Calculated properties

Calculations on a surface Hf atom (bonded to 6 O, and to O of the adsorbate; 1.9 Å below the adsorbate-free surface's top heavy atom; one of 4 alike) beside intact adsorbed Cr(CO)6 on hydroxylated monoclinic HfO2(-111), with 2.3 terminal OH and 2.3 bridging OH per nm² (coverage 0.76 per nm²) with HSE06 ΔSCF on r2SCAN+rVV10 geometries (remark: its lab check passed, but had no case like this; a bond of the surface opens; less sure, as electrons probably drifted into a level that the hole pulls down; less sure for a transition metal in a compound) yield a binding energy offset of the hafnium 4f7/2 photoemission peak from the substrate's own peak of 0.10 eV.